Relaxed structures from a DFT study of a neutral S atom on Si's site in H-covered Si(001)-2×1, strained by +3.0% in its plane

They can include metastable forms and reference structures, such as a clean host or a free molecule. Learned potentials proposed many of the starting structures, and made any amorphous part.

A slab (H48SSi223), relaxed in r2SCAN+rVV10 with the first 64 atoms held:
272
Lattice="15.836 0 0 0 15.836 0 0 0 32.5" pbc="T T F"
H 1.154 1.98 6
H 2.805 1.98 6
H 5.113 1.98 6
H 6.764 1.98 6
H 9.072 1.98 6
H 10.723 1.98 6
H 13.031 1.98 6
H 14.682 1.98 6
H 1.154 5.939 6
H 2.805 5.939 6
H 5.113 5.939 6
H 6.764 5.939 6
H 9.072 5.939 6
H 10.723 5.939 6
H 13.031 5.939 6
H 14.682 5.939 6
H 1.154 9.898 6
H 2.805 9.898 6
H 5.113 9.898 6
H 6.764 9.898 6
H 9.072 9.898 6
H 10.723 9.898 6
H 13.031 9.898 6
H 14.682 9.898 6
H 1.154 13.857 6
H 2.805 13.857 6
H 5.113 13.857 6
H 6.764 13.857 6
H 9.072 13.857 6
H 10.723 13.857 6
H 13.031 13.857 6
H 14.682 13.857 6
Si 0 1.98 6.942
Si 3.959 1.98 6.942
Si 7.918 1.98 6.942
Si 11.877 1.98 6.942
Si 0 5.939 6.942
Si 3.959 5.939 6.942
Si 7.918 5.939 6.942
Si 11.877 5.939 6.942
Si 0 9.898 6.942
Si 3.959 9.898 6.942
Si 7.918 9.898 6.942
Si 11.877 9.898 6.942
Si 0 13.857 6.942
Si 3.959 13.857 6.942
Si 7.918 13.857 6.942
Si 11.877 13.857 6.942
Si 0 0 8.273
Si 3.959 0 8.273
Si 7.918 0 8.273
Si 11.877 0 8.273
Si 0 3.959 8.273
Si 3.959 3.959 8.273
Si 7.918 3.959 8.273
Si 11.877 3.959 8.273
Si 0 7.918 8.273
Si 3.959 7.918 8.273
Si 7.918 7.918 8.273
Si 11.877 7.918 8.273
Si 0 11.877 8.273
Si 3.959 11.877 8.273
Si 7.918 11.877 8.273
Si 11.877 11.877 8.273
Si 1.98 0 9.594
Si 5.939 0 9.602
Si 9.898 0 9.595
Si 13.857 0 9.602
Si 1.979 3.957 9.592
Si 5.943 3.961 9.605
Si 9.891 3.965 9.605
Si 13.858 3.958 9.6
Si 1.979 7.918 9.594
Si 5.94 7.918 9.6
Si 9.895 7.918 9.596
Si 13.857 7.918 9.602
Si 1.979 11.879 9.592
Si 5.943 11.875 9.605
Si 9.891 11.87 9.604
Si 13.857 11.878 9.6
Si 1.981 1.979 10.917
Si 5.94 1.981 10.932
Si 9.901 1.981 10.92
Si 13.86 1.98 10.93
Si 1.972 5.936 10.913
Si 5.926 5.947 10.935
Si 13.862 5.937 10.928
Si 9.9 5.954 10.936
Si 1.973 9.9 10.913
Si 5.927 9.89 10.935
Si 9.9 9.882 10.935
Si 13.862 9.898 10.928
Si 1.98 13.856 10.917
Si 5.94 13.855 10.932
Si 9.901 13.854 10.92
Si 13.859 13.856 10.929
Si 0.01 1.979 12.248
Si 3.952 1.978 12.248
Si 7.929 1.973 12.244
Si 11.875 1.979 12.249
Si 7.912 5.84 12.216
Si 0.009 5.938 12.248
Si 3.939 5.935 12.244
Si 11.881 5.939 12.249
Si 0.009 9.898 12.248
Si 3.94 9.901 12.243
Si 11.881 9.898 12.249
Si 7.911 9.997 12.216
Si 0.01 13.856 12.248
Si 3.952 13.858 12.248
Si 7.929 13.863 12.244
Si 11.874 13.857 12.249
Si 0.014 0 13.574
Si 3.953 0 13.575
Si 7.934 -0.001 13.575
Si 11.872 0 13.575
Si 7.932 3.934 13.592
Si 0.014 3.958 13.573
Si 3.951 3.957 13.574
Si 11.871 3.958 13.575
Si 0.021 7.918 13.571
Si 3.925 7.918 13.55
S 7.899 7.918 13.565
Si 11.91 7.918 13.561
Si 0.014 11.877 13.573
Si 3.951 11.879 13.574
Si 7.932 11.902 13.591
Si 11.872 11.878 13.575
Si 1.984 0 14.923
Si 5.943 -0.001 14.874
Si 9.903 0 14.923
Si 13.862 0 14.876
Si 5.941 3.946 14.877
Si 9.903 3.95 14.927
Si 1.983 3.956 14.923
Si 13.862 3.956 14.877
Si 1.981 7.918 14.922
Si 5.857 7.918 14.88
Si 13.878 7.918 14.877
Si 1.983 11.88 14.923
Si 5.942 11.889 14.877
Si 9.904 11.886 14.927
Si 13.862 11.879 14.877
Si 10.05 7.917 14.985
Si 5.944 1.971 16.193
Si 13.862 1.977 16.191
Si 5.965 5.935 16.168
Si 13.864 5.938 16.186
Si 5.965 9.9 16.167
Si 13.863 9.897 16.186
Si 5.944 13.863 16.193
Si 13.862 13.858 16.191
Si 1.985 1.978 16.26
Si 9.905 1.973 16.261
Si 1.989 5.938 16.253
Si 9.902 5.931 16.254
Si 1.989 9.897 16.253
Si 9.902 9.904 16.254
Si 1.985 13.858 16.259
Si 9.905 13.863 16.26
Si 4.014 5.947 17.533
Si 7.892 5.941 17.547
Si 11.92 5.94 17.544
Si 15.808 5.938 17.548
Si 4.013 9.888 17.533
Si 7.891 9.894 17.547
Si 11.919 9.895 17.543
Si 15.807 9.898 17.548
Si 7.888 13.858 17.55
Si 4.002 1.976 17.551
Si 7.888 1.978 17.55
Si 11.922 1.976 17.553
Si 15.805 1.979 17.552
Si 4.002 13.859 17.551
Si 11.921 13.859 17.552
Si 15.805 13.857 17.552
Si 4.018 0 18.879
Si 7.875 0 18.878
Si 11.935 0 18.879
Si 15.793 0 18.88
Si 4.024 3.961 18.866
Si 7.877 3.959 18.87
Si 11.938 3.956 18.873
Si 15.795 3.959 18.876
Si 4.024 7.918 18.867
Si 7.876 7.918 18.875
Si 11.931 7.917 18.869
Si 15.794 7.918 18.874
Si 4.024 11.875 18.866
Si 7.877 11.876 18.87
Si 11.938 11.879 18.873
Si 15.795 11.876 18.876
Si 1.988 -0.001 20.093
Si 9.905 0 20.092
Si 1.993 3.962 20.085
Si 9.907 3.96 20.087
Si 1.991 7.917 20.085
Si 9.906 7.918 20.089
Si 1.993 11.873 20.085
Si 9.907 11.876 20.087
Si 5.947 0 20.312
Si 13.864 0 20.314
Si 5.948 3.96 20.307
Si 13.865 3.959 20.312
Si 5.948 7.918 20.309
Si 13.862 7.918 20.308
Si 5.949 11.875 20.306
Si 13.865 11.877 20.311
Si 1.992 1.982 21.372
Si 9.906 1.981 21.373
Si 1.991 5.939 21.371
Si 9.905 5.938 21.372
Si 1.991 9.896 21.371
Si 9.905 9.898 21.372
Si 1.991 13.853 21.372
Si 9.905 13.855 21.373
Si 5.948 1.981 21.681
Si 13.866 1.981 21.685
Si 5.948 5.938 21.681
Si 13.864 5.939 21.682
Si 5.948 9.897 21.68
Si 13.864 9.897 21.682
Si 5.948 13.854 21.681
Si 13.866 13.855 21.685
Si 0.145 1.981 22.864
Si 3.837 1.981 22.864
Si 8.06 1.98 22.865
Si 11.752 1.981 22.866
Si 0.143 5.939 22.862
Si 3.836 5.939 22.864
Si 8.06 5.938 22.864
Si 11.751 5.939 22.865
Si 0.143 9.896 22.862
Si 3.836 9.897 22.864
Si 8.06 9.897 22.864
Si 11.751 9.897 22.864
Si 0.144 13.855 22.864
Si 3.837 13.855 22.864
Si 8.06 13.856 22.864
Si 11.751 13.856 22.865
Si 0.784 0 24.037
Si 3.203 0 24.038
Si 8.695 0 24.04
Si 11.114 0 24.04
Si 0.78 3.961 24.039
Si 3.199 3.96 24.04
Si 8.696 3.959 24.041
Si 11.115 3.96 24.041
Si 0.78 7.918 24.038
Si 3.199 7.918 24.039
Si 8.695 7.918 24.04
Si 11.114 7.918 24.04
Si 0.78 11.875 24.039
Si 3.199 11.876 24.04
Si 8.695 11.876 24.041
Si 11.114 11.876 24.041
H 0.289 -0.001 25.447
H 3.697 0 25.448
H 8.2 0 25.449
H 11.609 0 25.449
H 0.284 3.963 25.448
H 3.694 3.961 25.449
H 0.284 7.918 25.447
H 3.694 7.918 25.448
H 8.199 7.918 25.449
H 11.609 7.918 25.449
H 0.285 11.873 25.448
H 3.695 11.875 25.449
H 8.199 11.876 25.45
H 8.2 3.96 25.45
H 11.61 3.961 25.451
H 11.609 11.875 25.45

A slab (H47SSi223, net moment 1 μB), relaxed in r2SCAN+rVV10 with the first 64 atoms held:
271
Lattice="15.836 0 0 0 15.836 0 0 0 32.5" pbc="T T F"
H 1.154 1.98 6
H 2.805 1.98 6
H 5.113 1.98 6
H 6.764 1.98 6
H 9.072 1.98 6
H 10.723 1.98 6
H 13.031 1.98 6
H 14.682 1.98 6
H 1.154 5.939 6
H 2.805 5.939 6
H 5.113 5.939 6
H 6.764 5.939 6
H 9.072 5.939 6
H 10.723 5.939 6
H 13.031 5.939 6
H 14.682 5.939 6
H 1.154 9.898 6
H 2.805 9.898 6
H 5.113 9.898 6
H 6.764 9.898 6
H 9.072 9.898 6
H 10.723 9.898 6
H 13.031 9.898 6
H 14.682 9.898 6
H 1.154 13.857 6
H 2.805 13.857 6
H 5.113 13.857 6
H 6.764 13.857 6
H 9.072 13.857 6
H 10.723 13.857 6
H 13.031 13.857 6
H 14.682 13.857 6
Si 0 1.98 6.942
Si 3.959 1.98 6.942
Si 7.918 1.98 6.942
Si 11.877 1.98 6.942
Si 0 5.939 6.942
Si 3.959 5.939 6.942
Si 7.918 5.939 6.942
Si 11.877 5.939 6.942
Si 0 9.898 6.942
Si 3.959 9.898 6.942
Si 7.918 9.898 6.942
Si 11.877 9.898 6.942
Si 0 13.857 6.942
Si 3.959 13.857 6.942
Si 7.918 13.857 6.942
Si 11.877 13.857 6.942
Si 0 0 8.273
Si 3.959 0 8.273
Si 7.918 0 8.273
Si 11.877 0 8.273
Si 0 3.959 8.273
Si 3.959 3.959 8.273
Si 7.918 3.959 8.273
Si 11.877 3.959 8.273
Si 0 7.918 8.273
Si 3.959 7.918 8.273
Si 7.918 7.918 8.273
Si 11.877 7.918 8.273
Si 0 11.877 8.273
Si 3.959 11.877 8.273
Si 7.918 11.877 8.273
Si 11.877 11.877 8.273
Si 1.98 0 9.597
Si 5.938 0 9.604
Si 9.897 0 9.597
Si 13.857 0 9.604
Si 1.98 3.959 9.597
Si 5.938 3.959 9.604
Si 9.897 3.959 9.598
Si 13.857 3.959 9.604
Si 1.979 7.918 9.597
Si 5.938 7.918 9.604
Si 9.898 7.918 9.598
Si 13.857 7.918 9.604
Si 1.98 11.877 9.597
Si 5.938 11.877 9.604
Si 9.897 11.877 9.598
Si 13.857 11.877 9.604
Si 1.98 1.979 10.921
Si 5.938 1.979 10.935
Si 9.897 1.979 10.923
Si 13.857 1.979 10.935
Si 1.979 5.938 10.922
Si 5.938 5.938 10.935
Si 9.897 5.938 10.923
Si 13.857 5.938 10.935
Si 1.979 9.898 10.922
Si 5.938 9.898 10.935
Si 9.897 9.898 10.923
Si 13.857 9.898 10.935
Si 1.98 13.857 10.921
Si 5.938 13.857 10.935
Si 9.897 13.857 10.923
Si 13.857 13.857 10.935
Si 0.009 1.979 12.256
Si 3.95 1.979 12.256
Si 7.925 1.979 12.257
Si 11.87 1.979 12.257
Si 0.008 5.938 12.256
Si 3.951 5.938 12.256
Si 7.925 5.938 12.257
Si 11.87 5.938 12.257
Si 0.008 9.897 12.256
Si 3.951 9.898 12.256
Si 7.925 9.898 12.257
Si 11.87 9.898 12.257
Si 0.009 13.857 12.256
Si 3.95 13.857 12.256
Si 7.925 13.857 12.257
Si 11.87 13.857 12.257
Si 0.014 0 13.585
Si 3.946 0 13.585
Si 7.928 0 13.586
Si 11.868 0 13.585
Si 0.012 3.958 13.584
Si 3.947 3.958 13.584
Si 7.928 3.958 13.585
Si 11.867 3.958 13.584
Si 0.011 7.918 13.584
Si 3.947 7.918 13.584
Si 7.928 7.918 13.585
Si 11.867 7.918 13.584
Si 0.012 11.878 13.584
Si 3.947 11.878 13.584
Si 7.928 11.877 13.585
Si 11.867 11.878 13.584
Si 1.981 0 14.943
Si 5.935 0 14.887
Si 9.898 0 14.936
Si 13.861 0 14.886
Si 1.979 3.958 14.938
Si 5.936 3.958 14.887
Si 9.897 3.957 14.935
Si 13.858 3.957 14.887
Si 1.979 7.918 14.938
Si 5.937 7.918 14.887
Si 9.898 7.918 14.935
Si 13.858 7.918 14.887
Si 1.979 11.878 14.937
Si 5.936 11.878 14.887
Si 9.897 11.879 14.935
Si 13.858 11.879 14.887
Si 5.935 1.978 16.205
Si 13.86 1.977 16.204
Si 5.935 5.938 16.203
Si 13.86 5.937 16.202
Si 5.935 9.899 16.203
Si 13.86 9.899 16.203
Si 5.935 13.858 16.205
Si 13.86 13.858 16.204
Si 1.98 1.982 16.281
Si 9.898 1.979 16.275
Si 1.979 5.938 16.276
Si 9.898 5.937 16.272
Si 1.978 9.899 16.276
Si 9.898 9.899 16.272
Si 1.98 13.854 16.281
Si 9.898 13.857 16.276
Si 3.998 1.982 17.574
Si 7.877 1.975 17.563
Si 11.919 1.973 17.562
Si 15.797 1.981 17.573
Si 3.995 5.937 17.567
Si 7.879 5.935 17.559
Si 11.917 5.934 17.56
Si 15.798 5.938 17.568
Si 3.995 9.899 17.567
Si 7.878 9.902 17.559
Si 11.917 9.903 17.56
Si 15.798 9.898 17.568
Si 3.998 13.855 17.574
Si 7.877 13.861 17.563
Si 11.919 13.863 17.563
Si 15.798 13.855 17.573
Si 4.009 0 18.9
Si 7.865 0 18.897
Si 11.927 0 18.898
Si 15.784 0 18.899
Si 4.01 3.965 18.904
Si 7.862 3.956 18.885
Si 11.938 3.952 18.884
Si 15.783 3.962 18.901
Si 4.002 7.918 18.891
Si 7.862 7.918 18.876
Si 11.936 7.918 18.875
Si 15.786 7.918 18.895
Si 4.009 11.872 18.904
Si 7.862 11.88 18.886
Si 11.937 11.884 18.885
Si 15.782 11.873 18.902
Si 1.978 0 20.112
Si 9.895 0 20.111
Si 9.898 3.93 20.077
Si 1.978 3.96 20.113
Si 1.978 7.918 20.111
Si 9.901 7.918 20.068
Si 1.978 11.877 20.113
Si 9.897 11.905 20.079
Si 5.938 0 20.332
Si 13.854 0 20.333
Si 5.951 3.963 20.338
Si 13.852 3.958 20.335
Si 5.936 7.918 20.313
Si 13.852 7.918 20.324
Si 5.95 11.873 20.338
Si 13.851 11.877 20.336
Si 9.916 5.92 21.305
Si 9.914 9.915 21.308
Si 1.978 1.98 21.395
Si 9.894 1.976 21.387
Si 1.979 5.94 21.394
Si 1.978 9.896 21.394
Si 1.978 13.857 21.395
Si 9.894 13.859 21.387
Si 5.939 1.981 21.705
Si 13.853 1.978 21.706
Si 13.85 5.949 21.702
Si 5.936 5.96 21.701
Si 5.934 9.878 21.7
Si 13.848 9.887 21.704
Si 5.939 13.856 21.705
Si 13.853 13.857 21.707
Si 8.105 5.893 22.788
Si 11.702 5.914 22.848
Si 8.101 9.948 22.788
Si 0.131 1.979 22.887
Si 3.825 1.979 22.885
Si 8.051 1.979 22.878
Si 11.737 1.974 22.881
Si 0.13 5.94 22.889
Si 3.823 5.941 22.893
Si 0.129 9.896 22.889
Si 3.822 9.894 22.893
Si 11.699 9.92 22.851
Si 0.131 13.857 22.887
Si 3.824 13.857 22.885
Si 8.051 13.859 22.878
Si 11.736 13.862 22.881
S 8.673 7.909 23.882
Si 10.974 7.915 23.922
Si 8.685 0.001 24.047
Si 8.689 3.961 24.045
Si 11.093 3.95 24.046
Si 8.687 11.878 24.045
Si 11.092 11.886 24.047
Si 0.77 0 24.062
Si 3.188 0 24.061
Si 11.097 0 24.053
Si 0.769 3.959 24.06
Si 3.188 3.957 24.062
Si 0.766 7.918 24.065
Si 3.184 7.918 24.068
Si 0.768 11.878 24.06
Si 3.188 11.878 24.061
H 8.155 4.012 25.438
H 11.606 3.989 25.448
H 11.202 7.915 25.393
H 8.152 11.827 25.438
H 11.604 11.848 25.449
H 0.277 0 25.472
H 3.684 0 25.47
H 8.181 0.001 25.454
H 11.6 0 25.46
H 0.278 3.961 25.472
H 3.68 3.959 25.472
H 0.27 7.918 25.474
H 3.68 7.918 25.477
H 0.278 11.875 25.471
H 3.68 11.877 25.472
